{"formula": "cubic diamond (C)", "case": "Cᵢ-Cᵢ pair, q = 0", "xc": "DFT (r2SCAN)", "remark": "such values missed their lab check", "C 1s E_B(defective) − E_B(pristine) in the initial-state picture for an atom 1.0 Å from the defect centre [eV]": -2.26, "C 1s E_B(defective) − E_B(pristine) in the initial-state picture for an atom 1.1 Å from the defect centre [eV]": -2.34, "C 1s E_B(defective) − E_B(pristine) in the initial-state picture for an atom 1.3 Å from the defect centre [eV]": -1.13, "C 1s E_B(defective) − E_B(pristine) in the initial-state picture for an atom 1.4 Å from the defect centre [eV]": -0.76, "C 1s E_B(defective) − E_B(pristine) in the initial-state picture for an atom 1.6 Å from the defect centre [eV]": -0.97, "initial-state C 1s core-level binding-energy shift relative to the perfect crystal (single atom 1.8 Å from the defect center, lower value of the 2 inequivalent sites at that distance) [eV]": -0.82}
{"formula": "4H-SiC", "case": "V_C-Hᵢ pair, 4H polytype, -1 charge state, C site with 4 Si neighbors at 1.89 Å", "xc": "DFT (r2SCAN)", "remark": "such values missed their lab check", "initial-state E_B(defective) − E_B(pristine) for C 1s, averaged over 4 atoms 2.8 Å from the defect center [eV]": -0.47, "initial-state E_B(defective) − E_B(pristine) for C 1s, averaged over 2 atoms 3.0 Å from the defect center [eV]": 0.09, "C 1s E_B(defective) − E_B(pristine) in the initial-state picture for an atom 3.2 Å from the defect centre [eV]": -0.46, "mean C 1s BE shift vs. defect-free bulk in the initial-state approximation (3 atoms 3.4 Å from the defect centre, lower-valued of 2 groups at this distance) [eV]": -0.45, "C 1s BE shift vs. defect-free bulk in the initial-state approximation (single atom 3.4 Å from the defect centre, higher-valued of 2 environments at this distance) [eV]": -0.41}